Simulation summary

At the r²SCAN on r²SCAN+rVV10 geometries level, an O atom (bonded to C, and to Hf of the surface; one of 2 alike) of intact adsorbed tricarbonyl(2,3-dimethylbutadiene)ruthenium on surface-hydroxylated m-HfO2(-111) (2.3 OH_t and 2.3 OH_br per nm²) (areal coverage of 0.76 per square nanometer) shows a Q_Bader of O (ground state) of -1.21 e, a Bader charge on O in the core-hole state, including the charge of the hole of -0.74 e and a number of electrons gained by the adsorbate on core-hole formation from Bader analysis, which overestimates the charge transfer of 0.08. According to DFT-r2SCAN, germanium replacing zirconium adjacent to chlorine replacing oxygen (GeZr–ClO) in monoclinic zirconium(IV) oxide [P21/c] (q = +1, 3-fold coordinated O site, host O–Zr bond lengths 2.05–2.16 Å) has an avg. Bader charge (2 O sites, 2.1 Å from defect center) of -1.30 e, a QTAIM charge of a single O atom 2.2 Å away from the defect centre of -1.34 e, a QTAIM charge of a single O atom 2.4 Å away from the defect centre of -1.33 e, a QTAIM charge of a single O atom 2.7 Å away from the defect centre of -1.29 e, a QTAIM charge of a single O atom 3.0 Å away from the defect centre of -1.35 e and a QTAIM charge of a single Zr atom 3.2 Å away from the defect centre of 2.67 e. According to r²SCAN on r²SCAN+rVV10 geometries, an O atom (in OH; bonded to H, and to Si and Co of the surface; donating an H bond to O) of reacted H2O2 (split into OH (on Si) and OH (on Co and Si)) on clean CoSi2(111) surface with Si–Co–Si trilayer termination (areal coverage of 0.91 per square nanometer) (remark: other products may be lower) has a Q_Bader of O (ground state) of -1.40 e, a Bader charge on O in the core-hole state, including the charge of the hole of -1.09 e and a number of electrons gained by the adsorbate on core-hole formation from Bader analysis, which overestimates the charge transfer of 0.38. At the DFT-r2SCAN level, beryllium replacing indium (BeIn) in bixbyite diindium trioxide (q = -1, 6-fold coordinated In site, host In–O bond lengths 2.13–2.23 Å) shows a QTAIM charge of a single O atom 4.7 Å away from the defect centre of -1.29 e. At the r²SCAN on r²SCAN+rVV10 geometries level, a surface O atom (bonded to H and Si, and to Hf of the adsorbate; donating an H bond to O; level with the adsorbate-free surface's top heavy atom) beside the adsorbed product of the step O-H* + HfCl4 → O-HfCl3* + HCl on α-cristobalite SiO2(101) with 4.9 Q³ silanols/nm² (areal coverage of 0.61 per square nanometer) (remark: the product may have lower forms) shows a Q_Bader of O (ground state) of -1.49 e and a Bader charge on O in the core-hole state, including the charge of the hole of -0.93 e. According to r²SCAN on r²SCAN+rVV10 geometries, a surface O atom (bonded to H and 2 Al; donating an H bond to O; 2.5 Å below the adsorbate-free surface's top heavy atom) beside intact adsorbed Hf(OMe)4 on amorphous Al2O3 with a surface OH density of 7.2 nm⁻² (areal coverage of 0.90 per square nanometer) (remark: one small patch, and a learned potential made the glass; the surface is metastable, as it has a lower form; partly dissociated, with a bond stretched by over 18%; a bond of the surface opens) has a Q_Bader of O (ground state) of -1.54 e and a Bader charge on O in the core-hole state, including the charge of the hole of -0.92 e. At the r²SCAN on r²SCAN+rVV10 geometries level, an O atom (bonded to H and C; donating an H bond to N) of intact adsorbed EtCOOH on bare (100) face of TiN (areal coverage of 0.86 per square nanometer) (remark: at best metastable, as a reacted form is lower) shows a Q_Bader of O (ground state) of -1.27 e. At the DFT-r2SCAN level, a hafnium vacancy (VHf) in monoclinic hafnium zirconate [Pc] (-4 charge state, polar o-phase, Hf and Zr ordered on alternate (001) planes) shows a QTAIM charge of a single O atom 2.2 Å away from the defect centre of -1.22 e, an avg. Bader charge (2 O sites, 2.3 Å from defect center) of -1.25 e, an avg. Bader charge (2 O sites, 2.4 Å from defect center) of -1.28 e, an avg. Bader charge (2 O sites, 2.5 Å from defect center) of -1.25 e, an avg. Bader charge (2 Zr sites, 3.3 Å from defect center) of 2.66 e and a QTAIM charge of a single O atom 3.3 Å away from the defect centre of -1.32 e.